First-principles data

Formula	System	Method	Remark	Ge 3d5/2 core-level binding energy (CLBE, from the surface's pre-adsorption vacuum level, aligned to one measured peak) [eV]	Ge 3d5/2 relative binding energy (substrate line set to zero) [eV]
bare Si₀.₅Ge₀.₅(100) in the p(2×2) buckled-dimer reconstruction	surface Ge atom (bonded to 3 Si, and to Zn of the adsorbate; 0.1 Å below the adsorbate-free surface's top heavy atom) beside intact adsorbed ZnEt2, surface coverage 0.82 nm⁻²	HSE06 ΔSCF on r2SCAN+rVV10 geometries	its lab check passed, but had no case like this; one random arrangement of the alloy; a 3p hole stands in for the 3d one; at best metastable, as a reacted form is lower	33.41	-0.52